Task: estimate the ωB97M(2)//PBE0-D3(BJ) result for the gas-phase reaction SiH3(NCO) → SiH3 + NCO (remark: not checked against measurements).
Answer: enthalpy of bond dissociation at 298 K 488.5 kJ/mol

Q: What does r2SCAN-D4//PBE0-D3(BJ) give for the gas-phase reaction Hf(NMe2)4(PH3) → Hf(NMe2)4 + PH3 (remark: not checked against measurements)?
A: The enthalpy of bond dissociation at 298 K is 17.6 kJ/mol.

Task: estimate the PBE0-D3(BJ) result for the gas-phase reaction AsH2(OSiMe3) → AsH2 + OSiMe3 (remark: not checked against measurements).
Answer: enthalpy of bond dissociation at 298 K 321.9 kJ/mol and entropy change of the reaction at 298 K and 1 bar 162 J/(mol K)

Q: What does CCSD(T)//PBE0-D3(BJ) give for the gas-phase reaction Zr(OMe)4(thf) → Zr(OMe)4 + THF (thf: tetrahydrofuran) (remark: not checked against measurements)?
A: The enthalpy of bond dissociation at 298 K is 55.0 kJ/mol.